Simulation summary

[HSE06] monoclinic ZnMoO4 (P2/c, monoclinic), point defect Mn_Mo, 1 out of 4: energy of substitution = 5.31 eV
[HSE06] tetragonal PdCr2Te4 (I41/amd, tetragonal): N(E) within ~0.4 eV of EF = 0.414 states/eV per atom, DOS spin polarization near EF = -18.78 %, highest spin moment of any atom = 3.304 Bohr magnetons